Simulation summary

hydrogenated a-SiCN containing 21 atom % H (Si46N32C26H28 supercell), reaction Si-H + HF → Si-F + H2 of one molecule with one Si-H bond, at one 1.47 Å bond picked for a low transition state, with the attacked Si bonded to 1 H, 2 N and 1 C, and the leaving H to 1 Si, with the molecule beside it, before it reacts by r²SCAN+rVV10 (remark: the glass is a bond-switching model) → Bader charge on the attacked Si atom 2.88 e, leaving H Bader charge -0.67 e, atoms-in-molecules (AIM) net charge of the molecule's fluorine -0.78 e, partial charge (Bader) on the transferred H 0.69 e
a-GaZnO (Ga:Zn = 1:2), O atom (bonded to 1 Ga and 3 Zn; 2.61 Å from the defect) at an O vacancy holding one H (charge -1; as H on metal; the missing O was bonded to 2 Ga and 1 Zn; nearest metals Zn at 1.6 Å, Ga at 1.8 Å, Zn at 3.0 Å, Ga at 3.2 Å and Zn at 3.3 Å) by r2SCAN (remark: not checked against measurements; a learned potential made the glass; metals trap two of the electrons, and in HSE06 such forms are almost never as stable as charge +1; without the cell's charged background, about 0.2 eV higher per unit of positive charge; with the core hole its sign may differ) → O 1s XPS binding energy shift (initial-state approximation) referenced to the mean of all O sites in the defect-free film 0.06 eV, defect-induced initial-state shift in the O 1s binding energy of the same atom -0.61 eV
vapor-phase elimination of atomic Cl from WCl4(OH) to give WCl3(OH) by B2GP-PLYP-D3(BJ)//ωB97X-D3(BJ) (remark: not checked against measurements) → BDE at 0 K 3.29 eV
a 5-atom Pt cluster on monolayer WS2, lowest form found, unreacted with the surface by PBEsol (remark: the same calculation in r2SCAN+rVV10 missed its lab check; the program warned about an electronic state) → binding energy per atom relative to free atoms (positive = bound) 4.30 eV
bare W(110), reaction Hf(NMe2)4 → Hf(NMe2)3* + NMe2* (Hf(NMe2)4 = tetrakis(dimethylamido)hafnium) at a full inhibitor layer of (diethylamino)trimethylsilane (bound by SiMe3(NEt2) → SiC7H18N* + ½ H2; 2.0 per nm²), 1.48 nm² cell by r²SCAN+rVV10 (remark: an unconfirmed saddle; other bonds change too; the inhibitors move aside, over an unknown barrier) → q_Bader of the reacting W atom at the transition state 0.32 e, q_Bader of the reacting Hf atom at the transition state 2.31 e, q_Bader of the reacting N atom at the transition state -1.18 e
single ruthenium adatom on Cu(111) whose surface layer is a quarter Ga by transition-state theory on RPBE with r²SCAN+rVV10's prefactor (remark: not checked against measurements; the added element's arrangement is assumed) → jump rate per path along the easiest diffusion direction at 25 °C 3.2e+10 s⁻¹, jump rate per path along the easiest diffusion direction at 100 °C 7.4e+10 s⁻¹
C-for-Si substitution at the (011) twin boundary of C54-TiSi2, 0.88 solute atoms per nm², axes named a < b < c by LAK + Landauer transport (remark: the same calculation in r2SCAN missed its lab check on pure metals' clean boundaries; may not be converged) → solute contribution to the specific grain boundary resistance 0.039 fΩ m², area-normalized resistance 0.850 fΩ m², mean electron reflection probability 34.3 %, Landauer conductance divided by cross-sectional area 0.4040 ×10¹⁵ S/m²
amorphous HfO2 with 6.7 OH per nm², reaction O-H* + Hf(MeCp)2Me(OMe) → O-Hf(MeCp)2Me* + MeOH (Hf(MeCp)2Me(OMe) = methoxo(methyl)bis(methylcyclopentadienyl)hafnium) at a full inhibitor layer of bis(dimethylamino)dimethylsilane (bound by SiMe2(NMe2)2 + H* → SiC4H12N* + C2H7N; 1.7 per nm²), 1.19 nm² cell, gas at 10 Pa by transition-state theory on rev-vdW-DF2//r²SCAN+rVV10 (remark: not checked against measurements; a product has no bond to the surface, and might desorb; a surface atom is drawn up, over an unknown barrier; one patch of a glass that a learned potential made; with estimated vibrations) → Arrhenius activation energy for desorption of the gaseous product at 250 °C 0.77 eV, log10(k_des/s⁻¹) of the gaseous product at 250 °C 8.3
amorphous indium gallium zinc oxide with an atomic ratio of In:Ga:Zn = 1:1:2, Zn atom (bonded to 3 O; 2.95 Å from the defect) at interstitial H (charge +1; as a hydroxyl; nearest metals Zn at 2.4 Å, Zn at 2.6 Å, Zn at 2.9 Å, In at 2.9 Å and In at 3.4 Å) by HSE06 on r²SCAN geometries (remark: such values missed their lab check; a learned potential made the glass) → ⁶⁷Zn quadrupole coupling C_Q (eQV_zz/h) 52.8 MHz
gas-phase dissociation BH(OMe)2 → B(OMe)2 + H by r²SCAN-D4//ωB97X-D3(BJ) (remark: not checked against measurements) → BDE at 0 K 4.33 eV
reaction Ru(dmbd)* → Ru(CH3C(CH)C(CH2)CH3)* + H* on Ru(0001), dmbd: 2,3-dimethylbutadiene by optB88-vdW//rev-vdW-DF2 (remark: the same calculation in rev-vdW-DF2 missed its lab check) → intrinsic activation energy of the surface step, from the adsorbed reactant 0.58 eV
isolated neutral In–Pt diatomic system, ΔE = E_pair − ΣE_atom, lowest electronic state identified by scalar-relativistic Hartree-Fock (remark: not checked against measurements) → V(r = 0.9 Å) 484.0 eV, V(r = 1 Å) 307.9 eV
Ge-doped zinc-blende Al0.75Sc0.25N (12.5% of cation sites) with 4.17% compensating cation vacancies, relaxed lattice parameters and positions (zero stress), one Al28Sc12Ge6N48 SQS, no configurational averaging by HSE06 on r²SCAN+rVV10 geometries (remark: this method missed its lab check) → calculated E_gap (counting any defect levels) 2.79 eV
Co(CH2CHCH2)(CO)3 adsorbed on the (100) face of CoSi terminated by both cobalt and silicon and already bearing 14.1 silicon adatoms per square nanometer, cell cross-section 1.56 nm^2 by rev-vdW-DF2 → r_max(Co–C), adsorbate-internal bonds 2.12 Å, length of the longest C-C bond within the adsorbed species 1.42 Å, r_max(C–O), adsorbate-internal bonds 1.16 Å
a shorted capacitor of polar (Pca21) Hf0.5Zr0.5O2 (111) between Co(0001) electrodes, 6 cation planes thick, ordered alloy, hcp Co strained to fit the film, abrupt single-domain model, polarization counted from cubic fluorite, at the interface that the polarization points toward by r²SCAN+rVV10 (remark: not checked against measurements) → out-of-plane separation Δz between the film's outermost cations and the electrode's terminating plane 2.68 Å, intralayer buckling of the electrode's 1st layer 0.41 Å, QTAIM charge per unit area on the closer half of the electrode -0.30 e/nm², mean magnetic moment in the electrode's first plane 1.77 μB, average Bader charge per O atom in the film's outermost O layer -1.31 e, maximum O–cation rumpling at the film's termination (positive for O outward) 0.93 Å
diamond cubic silicon (Fd-3m), interstitial Zn, at the energy minimum of the migration path by PBEsol (remark: the same calculation in r2SCAN missed its lab check) → isotropic elastic dipole in charge state 0 (positive for lattice expansion) 5.1 eV